The reaction O-TiCl3* + H2O → O-TiCl2(OH)* + HCl (co-reactant's ligand exchange; following O-H* + TiCl4 → O-TiCl3* + HCl; the grafted Ti is bonded to two O of the surface) on hydroxylated monoclinic HfO2(-111), with 2.3 terminal OH and 2.3 bridging OH per nm² (1.31 nm² cell) was studied in r2SCAN+rVV10 (remark: the saddle covers only part of the step), where its H-Cl distance at the transition state (a bond that the reaction forms) equals 1.85 Å, its Ti-O distance at the transition state (a bond that the reaction forms) equals 2.08 Å, its O-H distance at the transition state (a bond that the reaction breaks) equals 1.03 Å and its Ti-Cl distance at the transition state (a bond that the reaction breaks) equals 3.22 Å.